{"compound": "hydroxylated (101) surface of α-cristobalite SiO2, 4.9 OH nm⁻², all single silanols", "system": "reaction O-Hf(NEtMe)3* + O3 → O-Hf(NEtMe)2(NMeCHMe-OOOH)* (oxidant's insertion; following O-H* + Hf(NEtMe)4 → O-Hf(NEtMe)3* + HNEtMe; the grafted Hf is bonded to one O and one OH of the surface), surface supercell of 1.63 nm²", "method": "rev-vdW-DF2//r2SCAN+rVV10", "remark": "not checked against measurements; a higher saddle may lie on the way; a spin crossing wasn't calculated; one determinant describes ozone poorly", "E_TS − E(separated reactants) [eV]": -1.11, "reverse barrier from an intermediate [eV]": 1.24}
{"compound": "clean tungsten (110) surface", "system": "reaction Hf(OiPr)4 → C12H27HfO4* + H* (by C-H scission; Hf(OiPr)4 = tetraisopropoxohafnium) at a full inhibitor layer of (dimethylamino)trimethylsilane (bound by SiMe3(NMe2) → SiC5H14N* + ½ H2; 2.0 per nm²), supercell area of 1.48 nm²", "method": "r2SCAN+rVV10", "remark": "not checked against measurements; an unconfirmed saddle; the inhibitors move aside, over an unknown barrier", "energy of the transition state with respect to the separated reactants [eV]": 0.46, "transition-state energy relative to the adsorbed state [eV]": 1.30, "transition-state destabilization by the inhibitor (positive if raised), inhibited minus uninhibited surface at their respective best sites [eV]": 3.81}
{"compound": "amorphous Si3N4 with 4.3 NH2 and 4.3 NH per 100 Å² of surface", "system": "reaction N-H* + Ru(EtCp)2 → N-Ru(EtCp)* + EtCpH (Ru(EtCp)2 = bis(ethylcyclopentadienyl)ruthenium) at a full inhibitor layer of 1,2,4-triazole (bound by triazole + NH2* → C2H2N3* + NH3; 3.4 per nm²), supercell area of 1.16 nm²", "method": "rev-vdW-DF2//r2SCAN+rVV10", "remark": "not checked against measurements; its edge-sharing tetrahedra may be unusually reactive; one patch of a glass that a learned potential made; the slab has a lower form", "energy of the transition state with respect to the separated reactants [eV]": 2.41, "transition-state energy relative to the adsorbed state [eV]": 3.22, "transition-state destabilization by the inhibitor (positive if raised), inhibited minus uninhibited surface at their respective best sites [eV]": 0.79, "energy change of reaction from isolated reactants to adsorbed products [eV]": 1.21, "net reaction energy with reactants and products at infinite separation [eV]": 2.04}
{"compound": "bare TiN(100)", "system": "reaction Ru(tmm)(CO)3 → Ru(tmm)(CO)2* + CO* (Ru(tmm)(CO)3 = tricarbonyl(trimethylenemethane)ruthenium) at a full inhibitor layer of butanal (bound by butanal → C4H7O* + ½ H2; 5.6 per nm²), 1.78 nm² cell", "method": "r2SCAN+rVV10", "remark": "not checked against measurements; a higher saddle may lie on the way; from a constrained structure, not a true saddle; the inhibitors move aside, over an unknown barrier", "energy of the transition state with respect to the separated reactants [eV]": 2.08, "transition-state destabilization by the inhibitor (positive if raised), inhibited minus uninhibited surface at their respective best sites [eV]": 2.85}
{"compound": "amorphous HfO2 with 6.7×10¹⁴ OH/cm²", "system": "reaction Hf(NMe2)4 → HfC8H24N4(H)* (in which the surface's O-H bond parts, with what it took from the surface in brackets; Hf(NMe2)4 = tetrakis(dimethylamido)hafnium) at a full inhibitor layer of methanesulfonic acid (bound by MeSO3H + OH* → CH3SO3* + H2O; 4.2 per nm²), supercell area of 1.19 nm²", "method": "r2SCAN+rVV10", "remark": "not checked against measurements; one patch of a glass that a learned potential made; other bonds change too", "energy of the transition state with respect to the separated reactants [eV]": 0.81, "transition-state energy relative to the adsorbed state [eV]": 1.75, "transition-state destabilization by the inhibitor (positive if raised), inhibited minus uninhibited surface at their respective best sites [eV]": 3.27}
{"compound": "clean ruthenium (0001) surface", "system": "reaction Hf(NMe2)4 → C8H23HfN4* + H* (by C-H scission; Hf(NMe2)4 = tetrakis(dimethylamido)hafnium) at a full inhibitor layer of 1-hexyne (bound by BuCCH → C6H9* + ½ H2; 6.3 per nm²), supercell area of 1.57 nm²", "method": "r2SCAN+rVV10", "remark": "not checked against measurements; a surface atom is drawn up, over an unknown barrier; from a constrained structure, not a true saddle", "energy of the transition state with respect to the separated reactants [eV]": 5.87, "transition-state energy relative to the adsorbed state [eV]": 6.51, "transition-state destabilization by the inhibitor (positive if raised), inhibited minus uninhibited surface at their respective best sites [eV]": 9.44}
{"compound": "amorphous Al2O3 with 7.2 OH per nm²", "system": "reaction O-H* + HfCl4 → O-HfCl3* + HCl at a full inhibitor layer of acetic acid (bound by AcOH + OH* → C2H3O2* + H2O; 5.4 per nm²), less one molecule per cell,, 1.11 nm² cell", "method": "HSE06-D3(BJ)//r2SCAN+rVV10", "remark": "not checked against measurements; one patch of a glass that a learned potential made; the reference layer relaxed to a lower form; the slab has a lower form", "energy of the transition state with respect to the separated reactants [eV]": 0.13, "transition-state energy relative to the adsorbed state [eV]": 1.93, "transition-state destabilization by the inhibitor (positive if raised), inhibited minus uninhibited surface at their respective best sites [eV]": 2.01, "net reaction energy with reactants and products at infinite separation [eV]": -0.48}
{"compound": "clean molybdenum (110) surface", "system": "reaction [C5H7O2]* + MoO2Cl2 → Cl* + [C5H7O2]MoO2Cl* at a full inhibitor layer of acetylacetone (enol) (bound by Hacac → C5H7O2* + ½ H2; 3.3 per nm²), supercell area of 1.54 nm²", "method": "rev-vdW-DF2//r2SCAN+rVV10", "remark": "not checked against measurements; an unconfirmed saddle", "energy of the transition state with respect to the separated reactants [eV]": 0.86}